First-principles data

Formula & System & Functional & Remark & Result \\
\hline
bond-breaking step RuOF4* → RuOF3* + F* on oxygen-precovered ruthenium (0001), 9.8 O nm⁻² & in-plane cell area 1.02 nm² & r2SCAN+rVV10//rev-vdW-DF2 & the same calculation in rev-vdW-DF2 missed its lab check on clean surfaces' barriers; the layer rearranges into a higher form than its reference, and a lower one may exist; the barrier may be too high, as the path starts above the reactants' lowest state; the path may rise further; only an estimate, as no saddle converged & reaction barrier measured from the adsorbed reactant 0.53 eV \\
bare Ta(110) substrate & ordered monolayer of the carboxylic acid C7HF5O2 (R-COOH → RCOO* + ½ H2, R = pentafluorophenyl), grafting density 4.35 molecules/nm², 2 per simulation cell & rev-vdW-DF2 & a carboxylate has bent over, and binds through its carbon too & mean count of surface attachment bonds 7 per molecule; mean bonding distance between oxygen in the molecule and tantalum in the surface 2.17 angstrom; mean bonding distance between carbon in the molecule and tantalum in the surface 2.52 angstrom \\
hydroxyl-terminated monoclinic HfO2 (-111) (terminal OH: 2.3 nm⁻², bridging OH: 2.3 nm⁻², H2O: 2.3 nm⁻²) & O atom (bonded to H and C, and to Hf of the surface; donating an H bond to O) of intact adsorbed iPrOH, coverage 0.76 × 10¹⁴ cm⁻² & HSE06 ΔSCF on r2SCAN+rVV10 geometries & not checked against measurements & O 1s core-level shift (CLS) vs. O bonded to H and C in gas-phase iPrOH -0.45 eV \\
SiHCl3* dissociation to SiHCl2* and Cl* on the Co/Si-terminated CoSi(100) surface at a preadsorbed PF3 coverage of 4.3 nm⁻² & in-plane cell area 1.17 nm² & optB88-vdW//rev-vdW-DF2 & the same calculation in rev-vdW-DF2 missed its lab check on clean surfaces' barriers; the saddle has no imaginary mode on a rigid slab; an earlier saddle may be higher; it binds differently on the clean surface & ΔE_TS relative to the clean surface (gas-phase reference for both) 1.54 eV \\